## AlZr3 (Pm-3m, no. 221)
DFT-r2SCAN results
shear modulus μ: 59 GPa
Young modulus: 149 GPa
experiment: Young's modulus = 135 GPa (L1_2)

## As2MnNi7 (I4/mmm, no. 139)
DFT-r2SCAN results
shear modulus μ: 58 GPa
Young modulus: 157 GPa

## Co3Fe2Mn (P4/mmm, no. 123)
DFT-r2SCAN results
shear modulus μ: 126 GPa
Young modulus: 315 GPa

## TcTi (Pm-3m, no. 221)
DFT-r2SCAN results
shear modulus μ: 74 GPa
Young modulus: 199 GPa

## LiSe2Sn (P-1, no. 2)
DFT-r2SCAN results
shear modulus μ: 8 GPa
Young modulus: 20 GPa

## rubidium fluorosulfite (P21/m, no. 11)
r2SCAN+rVV10 results
shear modulus μ: 10 GPa
Young modulus: 27 GPa

## RbOs2O6 (Fd-3m)
DFT-r2SCAN results
shear modulus μ: 85 GPa
Young modulus: 211 GPa

## Ca3PI3 (I4132)
r2SCAN+rVV10 results
shear modulus μ: 19 GPa
Young modulus: 47 GPa

## calcium triflate (R-3, no. 148)
r2SCAN+rVV10 results
shear modulus μ: 6 GPa
Young modulus: 15 GPa

## B3FeMo4 (I4/mcm, no. 140)
DFT-r2SCAN results
shear modulus μ: 162 GPa
Young modulus: 411 GPa

## Ga2HTi6 (Fm-3m, no. 225)
DFT-r2SCAN results
shear modulus μ: 77 GPa
Young modulus: 192 GPa

## C2CaCdO6 (R-3, no. 148)
DFT-r2SCAN results
shear modulus μ: 34 GPa
Young modulus: 92 GPa